r2SCAN+rVV10 predicts that Si(nPr)(OMe)3 adsorbed on bare β-Mo2N(001) (coverage 0.69 per nm², intact) (remark: the surface is metastable, as it has a lower form) has a Bader net charge on the adsorbed molecule or its fragments of 0.02 e and a change in work function on adsorption (ΔΦ) of -0.90 eV.
LAK ΔSCF on r2SCAN geometries predicts that an O atom (bonded to 3 Al at 1.80 to 2.02 Å and 1 Ti at 2.10 Å; 2.0 Å into the amorphous Al2O3 from the electrode's outer plane) in a stack of metal-insulator-metal stack (amorphous Al₂O₃, TiN(001) electrodes) (remark: atoms' shifts narrowly missed their lab check; one small model of the interface; the stack has a lower, rebuilt form; the shift's zero is unsure by a few tenths of an eV) has an O 1s BE shift (reference: mean peak position in amorphous Al₂O₃, 3–5.5 Å from the metal) of -0.94 eV.